Calculated properties

- gas-phase dissociative ionization e⁻ + AlMe3(OMe2) → AlMe3⁺ + Me2O + 2 e⁻: r2SCAN-D4//ωB97X-D3(BJ) (remark: not checked against measurements) reaction threshold energy from thermochemistry at 0 K 9.50 eV
- gas-phase DEA reaction POBr3 + e⁻ → PBr3 + O⁻: ωB97M-V//ωB97X-D3(BJ) (remark: not checked against measurements) reaction threshold energy from thermochemistry at 0 K 3.57 eV
- gas-phase dissociative ionization e⁻ + IrCp(CO)(PF3) → IrCp(PF3) + CO⁺ + 2 e⁻: B2GP-PLYP-D3(BJ)//ωB97X-D3(BJ) (remark: not checked against measurements; a ground state's spin is unsure) reaction threshold energy from thermochemistry at 0 K 17.38 eV
- the gas-phase dissociative electron attachment e⁻ + ZnEt2(thf) → ZnEt(thf)⁻ (as loosely held pieces) + C2H5, thf: tetrahydrofuran: ωB97M-V//ωB97X-D3(BJ) (remark: not checked against measurements) reaction threshold energy from thermochemistry at 0 K 2.12 eV